First-principles data

cubic In7Sr (Fm-3m, No. 225)
functional: r²SCAN
Re ε_r at 633 nm wavelength: -33
imaginary permittivity ε″ at 633 nm: 15

orthorhombic Mn3TeO8 (Cmc2_1, No. 36)
functional: r2SCAN+U
⟨q_Bader⟩(Mn): 1.90 e
⟨q_Bader⟩(Te): 3.41 e
⟨q_Bader⟩(O): -1.14 e

monoclinic Cu2Rb2CsCl6 (C2/m, No. 12)
functional: r2SCAN+U+rVV10
EFG V_zz (Cs): -6.31 ×10²¹ V/m²
(V_xx − V_yy)/V_zz at the Cs site: 0.05
absolute value of the nuclear quadrupole coupling constant of cesium: 0.524 MHz
position of the highest-frequency peak in the cesium NQR spectrum: 0.112 MHz
EFG V_zz (Rb): -1.60 ×10²¹ V/m²
(V_xx − V_yy)/V_zz at the Rb site: 0.33

C15H21Br3 (R3)
functional: r2SCAN+rVV10
energy above the convex hull: 76 meV atom⁻¹
crystal binding energy relative to isolated atoms: 4.45 eV per atom
ρ_calc: 1.84 g cm⁻³

CsPdCr2O8 (P-3)
functional: r²SCAN
electron effective mass m_n* (density of states): 7.0 m0
effective density of states in the conduction band at 300 K: 4.6e+20 cm^-3
energy distance to the next-lowest conduction band with the same spin orientation: 0.15 eV
hole effective mass: 5.3 m0
valence band DOS mass: 7.8 m0
N_v at 300 K: 5.5e+20 cm^-3

orthorhombic Ga4Pd5Sr2 (Fmmm, No. 69)
functional: r²SCAN
EFG V_zz (Sr): -3.81 ×10²¹ V/m²
(V_xx − V_yy)/V_zz at the Sr site: 0.74
absolute value of the nuclear quadrupole coupling constant of strontium: 28.1 MHz
position of the highest-frequency peak in the strontium NQR spectrum: 4.47 MHz
EFG V_zz (Ga): -8.56 ×10²¹ V/m²
(V_xx − V_yy)/V_zz at the Ga site: 0.42

tetragonal SnZnNb14 (P4/mmm, No. 123)
functional: r²SCAN
CIELAB lightness L*: 82
a* (CIELAB colour): 1
b* value: 6
C* value in CIELAB color space: 6

monoclinic DyLa2Cs3Te6 (C2/m, No. 12)
functional: r2SCAN+rVV10
m_e*: 0.53 m0

monoclinic InZn3Ca3 (C2/m, No. 12)
functional: r²SCAN
formation energy: -0.33 eV per atom

Sc6SiTe3S2 (C2/m)
functional: r²SCAN
CIELAB lightness L*: 66
a* (CIELAB colour): 3
b* value: 6
C* value in CIELAB color space: 7

orthorhombic Cr2LaC2 (Fddd, No. 70)
functional: r²SCAN
Re ε_r at 633 nm wavelength: 2.4
imaginary permittivity ε″ at 633 nm: 17

La2CoSb4 (P-4m2)
functional: r2SCAN+rVV10
Fermi-level density of states: 0.40 per eV per atom

rhombohedral AgRh2B (R3m, No. 160)
functional: r²SCAN
CIELAB lightness L*: 79
a* (CIELAB colour): 1
b* value: 6
C* value in CIELAB color space: 7

Na6AgBr8 (Fm-3m)
functional: r2SCAN+rVV10
Ag 4d partial density of states at the Fermi level per eV per Ag atom: 1.43
Br 4p partial density of states at the Fermi level per eV per Br atom: 0.48

cubic AuPdScY (F-43m, No. 216)
functional: r²SCAN
average atomic basin volume of yttrium from Bader analysis: 14.7 Å³
average atomic basin volume of scandium from Bader analysis: 11.8 Å³
average atomic basin volume of palladium from Bader analysis: 26.4 Å³
average atomic basin volume of gold from Bader analysis: 29.1 Å³

monoclinic PuO6S (P2_1/c, No. 14)
functional: HSE
calculated bandgap energy: 3.18 eV